When WMoTe₄ (Pmn2₁, #31) is calculated with r2SCAN, the volumetric mass density is 7.90 g/cc, the decomposition energy (negative if stable) is 5 meV atom⁻¹ and the electronic density of states at the Fermi level N(E_F) is 0.129 per eV per atom. We ran PBE on Tl₅Te₃ (I4/mcm, #140) and found that its volumetric mass density is 8.66 g/cc, its decomposition energy (negative if stable) is 7 meV atom⁻¹, its crystal binding energy relative to isolated atoms is 2.44 eV per atom and its electronic density of states at the Fermi level N(E_F) is 0.355 per eV per atom. Measurements on Tl5Te3 (I4/mcm) find a density of 9.29 g/cm³ (Cr5B3 type, X-ray density, X-ray diffraction). When FeInF₆ (R3̄, #148) is calculated with r²SCAN+U, the volumetric mass density is 4.35 g/cc and the decomposition energy (negative if stable) is 7 meV atom⁻¹. We ran r2SCAN on ZrTcSi (P-62m) and found that its volumetric mass density is 7.51 g/cc, its crystal binding energy relative to isolated atoms is 6.49 eV per atom and its electronic density of states at the Fermi level N(E_F) is 0.296 per eV per atom. We ran r²SCAN+rVV10 on Ni5Zr3Te6 (Cm) and found that its volumetric mass density is 6.94 g/cc, its decomposition energy (negative if stable) is 90 meV atom⁻¹, its crystal binding energy relative to isolated atoms is 4.72 eV per atom and its electronic density of states at the Fermi level N(E_F) is 0.30 per eV per atom. We ran r²SCAN+rVV10 on KMnBr₃ (Pnma, #62) and found that its volumetric mass density is 3.98 g/cc, its decomposition energy (negative if stable) is -17 meV atom⁻¹ and its crystal binding energy relative to isolated atoms is 3.31 eV per atom. When it is measured, the density is 3.85 g/cm³ (NH4CdCl3 type, powder, 298 K, pycnometry). When ScCo₃B₂ (P6/mmm, #191) is calculated with PBE, the volumetric mass density is 6.58 g/cc, the decomposition energy (negative if stable) is -34 meV atom⁻¹, the crystal binding energy relative to isolated atoms is 5.83 eV per atom and the electronic density of states at the Fermi level N(E_F) is 0.49 per eV per atom. When CH3NCl5 (P-3) is calculated with r²SCAN+D4, the volumetric mass density is 1.79 g/cc and the decomposition energy (negative if stable) is 125 meV atom⁻¹.